First-principles data

* InGaZnO4 in the R3m structure with 25% W occupancy of the In positions (dopant density 3.1×10²¹ cm⁻³), layered Ga/Zn ordering, periodically repeated neutral impurities, r2SCAN lattice of the pure host crystal, spin-orbit coupling not included: r2SCAN (remark: the same calculation in HSE06 missed its lab check; dopant states pin the Fermi level, so the carrier count is an estimate) Fermi level with the valence band maximum set to zero 2.783 eV, increase in the optical absorption threshold energy 1.039 eV
* cubic LiRuIn2 (Fm-3m, cubic): RPBE (remark: not checked against measurements) combined area of the spin-up and spin-down Fermi surfaces 29.5 Å⁻², average carrier speed at the Fermi level 6.85 ×10⁵ m/s, electronic density of states at the Fermi energy, N(EF) 0.527 states/(eV atom)
* free-standing (111) slab of monoclinic (P21/c) ZrO2 with 10 cation layers, nothing adsorbed on either face: r²SCAN+rVV10 (remark: not checked against measurements) mean bond length in cation plane 1 from each surface, averaged over both sides 2.116 Å, mean bond length in cation plane 2 from each surface, averaged over both sides 2.140 Å, mean bond length in cation plane 3 from each surface, averaged over both sides 2.142 Å, mean bond length in cation plane 4 from each surface, averaged over both sides 2.143 Å, mean bond length in cation plane 5 from each surface, averaged over both sides 2.143 Å
* reaction Cu(dmap)2* → Cu(CH3N(CH3)CH2CH(CH2)O)(dmap)* + H* on Al-terminated θ-CuAl2(001) precovered with 15.9 Al per nm², 1.83 nm² cell, dmap: 1-dimethylamino-2-propoxide: r²SCAN+rVV10//rev-vdW-DF2 (remark: the same calculation in rev-vdW-DF2 missed its lab check on clean surfaces' barriers; the surface itself rearranges; only an estimate, as no saddle converged) Ea,app (from the gas-phase reactant) -2.37 eV, ΔETS relative to the clean surface (gas-phase reference for both) 0.73 eV
* Cu (Fm-3m), jump of one host Cu atom into a neighboring Cu vacancy, 2.53 Å jump with fractional vector 0, 0.5, 0.5: PBEsol + a wind-force scattering model (remark: the same calculation in r2SCAN missed its lab check) wind effective valence times resistivity, K, with the current parallel to the atomic jump (negative sign for a wind force along the electron flow) -52 μΩ-cm
* extra O atom at an interstitial site near the amorphous HfO2/amorphous In3GaZn2O8 interface, at a depth of 2.8 Å in amorphous HfO2 from interface 1, bonded to 3 Hf + 1 O for q = +2 and to 3 Hf for q = -2: r2SCAN (remark: one site in one model; a metastable level in HSE06; the glass itself may hold the carrier; includes a wider rearrangement of the stack; the defect moves or rebonds away from this site; the same calculation in HSE06 missed its lab check) ε(-1/-2) − E_VBM, a-In3GaZn2O8 0.13 eV
* monoclinic HfO2, palladium-on-hafnium substitution (PdHf), total magnetic moment 1 μB for q = -1 and 0 μB for q = -2, metastable configuration at q = -1: r2SCAN (remark: a lower electronic state was found; such values missed their lab check) FWHM at 0 K of the luminescence from electron capture by a centre of charge -1 0.51 eV
* monoclinic InGaZnO4 (P2/m, monoclinic), sulfur-on-oxygen substitution (SO), Ga and Zn ordered in rows, charge +3, spin 1/2, on the O site with 3 In and 1 Zn at a mean 2.12 Å, about C1 symmetry, nucleus: O with 2 Zn at 1.85 to 1.97 Å and 1 Ga at 1.86 Å, 3.37 Å from the atom with the most spin: HSE06 (remark: this charge is never the stable one) isotropic part of the ¹⁷O hyperfine tensor -11.0 MHz, ¹⁷O anisotropic HFCC A_aniso (A∥ = A_iso + 2A_aniso) -6.11 MHz, eQV_zz/h at the ¹⁷O nucleus 4.23 MHz, asymmetry of the EFG tensor 0.83, spin-up minus spin-down electron count in the atom's Voronoi cell 0.036 electrons, integrated s spin density inside the atomic PAW sphere 0.002 electrons
* Ru (0001), bare, reaction Ta(NMe2)5 → C10H29N5Ta* + H* (by C-H scission; Ta(NMe2)5 = pentakis(dimethylamido)tantalum) at a full inhibitor layer of acetylacetone (enol) (bound by Hacac → C5H7O2* + ½ H2; 2.5 per nm²), less one molecule per cell,, lateral cell area: 1.57 nm²: optB88-vdW//r²SCAN+rVV10 (remark: not checked against measurements; a product has no bond to the surface, and might desorb) reaction energy before product desorption, relative to the separated reactants -0.81 eV
* Al0.25Ga0.75N (10-10) surface, otherwise clean, reaction H* + H* → H2(g) (recombinative desorption) at two bonded surface atoms (Ga-H and N-H), 1.29 nm² slab cell: ωB97M-V//r²SCAN+rVV10 (remark: r2SCAN+rVV10 missed its lab check on barriers; one random arrangement of the alloy) reaction barrier 2.69 eV, Eb,rev referenced to the adsorbed products 0.83 eV
* elementary step *CH2CCHC(CH2)O → *CH2CCHCCH2 + *O on the Ni/Si-terminated (010) facet of NiSi in the cell setting with b < a < c: rev-vdW-DF2 C-O bond length in the transition state (breaking bond) 1.92 Å, transition-state imaginary-mode wavenumber with immobile slab atoms, sign dropped 407 cm-1, Bader charge on the adsorbate in the transition state (net) -2.65 e, zero-point energy correction to the forward activation energy -0.09 eV
* TiO2 in the rutile structure with La on 2 of the Ti sites and 1 O site left vacant in 8 formula units, (001) film, biaxial strain ε = -2%, minimum-energy configuration among those sampled, P1: HSE06 on r²SCAN+rVV10 geometries (remark: not checked against measurements; the rutile cell is partly reconstructed) calculated bandgap energy 4.42 eV